First-principles data

formula & space group & theory & result \\
\hline
CsHg2InF6 & I-4 & r2SCAN+rVV10 & volume 22.4 Å³ per atom \\
Ti5Se8 & C2/m & r2SCAN+D4 & density 5.38 g/cm³; energy above competing phases -9 meV/atom; states at Fermi level 0.41 per eV per atom \\
MgAu2O4 & C2/c & DFT-r2SCAN & bulk modulus 112 GPa \\
Tl2MgSe2 & P-4m2 & r2SCAN+rVV10, averaged at 300 K & mean hole mass 0.48 mₑ \\
Pb2CdO2Cl2 & C2/m & r2SCAN+rVV10 & volume 21.4 Å³ per atom \\
Li2CaC6P & R3m & r2SCAN+rVV10, from the optical spectrum & plasma energy of the free electrons 4.14 eV \\
NaSbN2 & I-42d & DFT-r2SCAN & highest vibration at Γ, without the longitudinal shift 783 cm⁻¹; frequency of the strongest Raman line 470 cm⁻¹; scattering efficiency of the strongest Raman line above 50 cm⁻¹ 1582.9 10⁻⁹ per cm and steradian; scattering efficiency of all the Raman lines above 50 cm⁻¹, longitudinal ones aside 1947.8 10⁻⁹ per cm and steradian; share of the strongest Raman line in the area of all above 50 cm⁻¹, longitudinal ones aside 81 % \\
Gd2UO6 & Immm & DFT-r2SCAN & magnetic moment 0.00 μB per atom \\